## MgSO$_4$ in I-4
TPSS results
calculated minimum direct energy gap: 5.956 eV

## SrCd2As2 in P-3m1, -2.4% biaxial strain in the (0001) plane
HSE06@PBE results
calculated minimum direct energy gap: 0.953 eV

## SbSI in P2$_1$/m
GW (G₀W₀@PBE) results
calculated minimum direct energy gap: 2.193 eV
lab value: SbSI (phase not stated): smallest direct gap 2.03 eV (thermoabsorption)

## SnGeSb$_4$Te$_8$ in R-3m, at 1.5 GPa
LDA results
remark: doubtful: the gap is so narrow that the bands may be crossed or inverted
calculated minimum direct energy gap: 0.043 eV